Simulation summary

C₂H₂_ads on molybdenum (111); RPBE//rev-vdW-DF2 (remark: the same calculation in rev-vdW-DF2 missed its lab check); chemisorption or physisorption energy (negative if bound) -2.59 eV; ΔE_form (ref. CH₄(g) and H₂(g)) 1.94 eV
EtOH adsorbed on bare bixbyite Y2O3(111), coverage 0.52 per nm², intact; r2SCAN+rVV10 (remark: at best metastable, as a reacted form is lower in r2SCAN+rVV10); E_slab+ads − E_slab − E_ads,free -1.32 eV
adsorbed C₂H₄ on amorphous InGaZnO₄ at an OH coverage of 6.9 groups per nm², adsorbed as the whole molecule, 0.86 per square nanometre; RPBE-D3//r2SCAN+rVV10 (remark: not checked against measurements; one small patch, and a learned potential made the glass; the surface is metastable, as it has a lower form; a bond of the surface opens); E_slab+ads − E_slab − E_ads,free -0.63 eV
MeCpH adsorbed on Al/Sc-terminated Al3Sc(111), MeCpH: 1-methylcyclopentadiene; r2SCAN+rVV10//rev-vdW-DF2 (remark: the same calculation in rev-vdW-DF2 missed its lab check); chemisorption or physisorption energy (negative if bound) -1.34 eV; ΔE_form (ref. CH₄(g) and H₂(g)) 5.97 eV
CO adsorbed on hydroxylated m-HfO₂(1̄11), 2.3 terminal + 2.3 bridging OH nm⁻², adsorbed as the whole molecule, 0.76 per square nanometre; r2SCAN+rVV10 (remark: not checked against measurements); E_slab+ads − E_slab − E_ads,free -0.63 eV
SiH2(NMe2)2 adsorbed on Si0.5Ge0.5(100)-(2×1), with one H on each dimer atom, coverage 0.82 per nm², intact; HSE06-D3//r2SCAN+rVV10 (remark: not checked against measurements; one random arrangement of the alloy); E_slab+ads − E_slab − E_ads,free -0.67 eV
trisilylamine adsorbed on amorphous Si3N4 with 4.3 NH2 and 4.3 NH per nm², adsorbed as the whole molecule, 0.86 per square nanometre; r2SCAN+rVV10 (remark: not checked against measurements; one small patch, and a learned potential made the glass; the surface is metastable, as it has a lower form); E_slab+ads − E_slab − E_ads,free -0.69 eV
HCHO_ads on cobalt (0001); optB88-vdW//rev-vdW-DF2 (remark: the same calculation in rev-vdW-DF2 missed its lab check); chemisorption or physisorption energy (negative if bound) -1.03 eV; ΔE_form with CH₄, H₂O and H₂ gases as the energy reference 1.23 eV
Sn(NMe2)4 adsorbed on fluorinated wurtzite ZnO(10-10), with 11.9 F per nm², adsorbed as the whole molecule, 0.75 per square nanometre; r2SCAN+rVV10 (remark: not checked against measurements; the surface is metastable, as it has a lower form; a bond of the surface opens); E_slab+ads − E_slab − E_ads,free -2.72 eV
CoCp2 adsorbed on amorphous Al2O3 with 7.2 OH per nm², adsorbed as the whole molecule, 0.90 per square nanometre; RPBE-D3//r2SCAN+rVV10 (remark: not checked against measurements; one small patch, and a learned potential made the glass; the surface is metastable, as it has a lower form); E_slab+ads − E_slab − E_ads,free -0.87 eV
SiMe3(NMe2) adsorbed on a free monolayer of WSe2, adsorbed as the whole molecule, 0.66 per square nanometre; RPBE-D3//r2SCAN+rVV10 (remark: not checked against measurements); E_slab+ads − E_slab − E_ads,free -0.65 eV
CH3CH2OH adsorbed on Rh(111) precovered with 6.0 Cl per nm², 1.01 nm² cell; optB88-vdW//rev-vdW-DF2 (remark: the same calculation in rev-vdW-DF2 missed its lab check on clean surfaces); chemisorption or physisorption energy (negative if bound) -0.96 eV; change in adsorption energy relative to the clean surface (positive = weaker binding) -0.15 eV
AlCl adsorbed on Al-terminated Al3Ta(110); r2SCAN+rVV10//rev-vdW-DF2 (remark: the same calculation in rev-vdW-DF2 missed its lab check; some starts fell apart, so it may be short-lived); chemisorption or physisorption energy (negative if bound) -1.86 eV; formation energy with Al(s), HCl(g) and H₂(g) as reference states -1.09 eV
pyridine adsorbed on amorphous SiO2 with 2.1 OSiMe3 and 2.1 OH per nm², adsorbed as the whole molecule, 0.69 per square nanometre; HSE06-D3//r2SCAN+rVV10 (remark: not checked against measurements; distant slab atoms move, so it may depend on the cell's size; one small patch, and a learned potential made the glass; the surface is metastable, as it has a lower form); E_slab+ads − E_slab − E_ads,free -0.82 eV
AlHI₂(ads) on Al₃Ti(110) with Al termination; optB88-vdW//rev-vdW-DF2 (remark: the same calculation in rev-vdW-DF2 missed its lab check); chemisorption or physisorption energy (negative if bound) -2.27 eV; formation energy with Al(s), HI(g) and H₂(g) as reference states -3.91 eV
NO adsorbed on bare CoSi2(111), ending in a Si-Co-Si trilayer, coverage 0.91 per nm², intact; rev-vdW-DF2 (remark: not checked against measurements); E_slab+ads − E_slab − E_ads,free -2.06 eV
NO_ads on nickel (111); optB88-vdW//rev-vdW-DF2 (remark: the same calculation in rev-vdW-DF2 missed its lab check); chemisorption or physisorption energy (negative if bound) -2.60 eV; ΔE_form with NH₃, H₂O and H₂ gases as the energy reference 1.50 eV
TiCl₄ on GaN(0001) with F:top-Ga = 3:4, adsorbed as the whole molecule, 0.95 per square nanometre; rev-vdW-DF2//r2SCAN+rVV10 (remark: not checked against measurements; partly dissociated, with a bond stretched by over 18%; the slab has an unscreened polarization field; a bond of the surface opens); E_slab+ads − E_slab − E_ads,free -1.93 eV
EtOH adsorbed on Si(100)-(2×1), with one H on each dimer atom, adsorbed as the whole molecule, 0.85 per square nanometre; r2SCAN+rVV10 (remark: not checked against measurements); E_slab+ads − E_slab − E_ads,free -0.33 eV
CH₃CCC(CH₃)O(ads) on RuAl(100) with Al termination; optB88-vdW//rev-vdW-DF2 (remark: the same calculation in rev-vdW-DF2 missed its lab check); chemisorption or physisorption energy (negative if bound) -3.07 eV; ΔE_form with CH₄, H₂O and H₂ gases as the energy reference 4.27 eV
MoO2Cl2 adsorbed on Ru(0001), with a full layer of H in fcc hollows, coverage 0.99 per nm², intact; RPA@PBEsol//r2SCAN+rVV10 (remark: not checked against measurements); E_slab+ads − E_slab − E_ads,free -0.37 eV
CO adsorbed on bare Pt(111), coverage 0.94 per nm², intact; RPBE (remark: the same calculation in r2SCAN+rVV10 missed its lab check); E_slab+ads − E_slab − E_ads,free -1.45 eV
CH3NCH2 adsorbed on Al/Ir-terminated IrAl(110); optB88-vdW//rev-vdW-DF2 (remark: the same calculation in rev-vdW-DF2 missed its lab check); chemisorption or physisorption energy (negative if bound) -1.61 eV; ΔE_form with CH₄, NH₃ and H₂ gases as the energy reference 1.44 eV
(2,4-dimethylpentadienyl)(ethylcyclopentadienyl)ruthenium adsorbed on amorphous Si2N2O with 1.7 NH2, 3.4 OH and 3.4 NH per nm², adsorbed as the whole molecule, 0.85 per square nanometre; ωB97M-V//r2SCAN+rVV10 (remark: not checked against measurements; one small patch, and a learned potential made the glass; the surface is metastable, as it has a lower form); E_slab+ads − E_slab − E_ads,free -1.07 eV